| compound | symmetry | functional | cell volume per atom [Å^3/atom] |
|---|---|---|---|
| AlGa6PSb6 | Imm2 | PBEsol | 27.2 |